At the HSE06 level, CsSrCaO6Cl (No. 146) (remark: doubtful) shows a hole conductivity effective mass (directional harmonic mean) of 5.636 m_e.
According to PBEsol, Cs2InBiBr6 (Fm-3m) (+2% biaxial strain in the (001) plane, other dimensions held) has a hole conductivity effective mass (directional harmonic mean) of 0.064 m_e, a ΔE vs. the undeformed cell of 4.119 meV/atom and a mean in-plane stress (negative in compression) of 0.820 GPa.
According to LDA, Mg2As2O7 (No. 2) has a hole conductivity effective mass (directional harmonic mean) of 3.705 m_e.
According to PBEsol+U, Ag2ZnSiSe2Te2 (C2) has a hole conductivity effective mass (directional harmonic mean) of 0.154 m_e.
At the HSE06 level, rhombohedral ScCuO2 ((11-20) in-plane biaxial strain of +3%) (remark: doubtful) shows a hole conductivity effective mass (directional harmonic mean) of 2.926 m_e.
According to PBEsol, Cd2GeTe4 (No. 121) has a hole conductivity effective mass (directional harmonic mean) of 0.213 m_e, a Voigt–Reuss–Hill shear modulus of 11.60 GPa, an aggregate Young's modulus Y (VRH) of 30.13 GPa, a C11 of 38.94 GPa and a C12 of 12.81 GPa.
According to GAM, KYbBr3 (Pm-3m) (+1.5% biaxial strain in the (111) plane, other dimensions held) (remark: doubtful) has a hole conductivity effective mass (directional harmonic mean) of 1.530 m_e.
At the PBEsol level, Pb4MgS3Se2 (I4mm) (+4.5% shear strain between [100] and [001]) (remark: doubtful) shows a hole conductivity effective mass (directional harmonic mean) of 0.239 m_e.